r2SCAN meta-GGA gives ML CuInP₂S₆ (CuInP₂S₆ prototype) (at +2% biaxial strain, in a form with the mobile ion in the middle plane, moved towards the phosphorus, on the polar form's lattice) (remark: not checked against measurements) an E_rel (reference: polar phase) of 329.19 meV per 10-atom cell.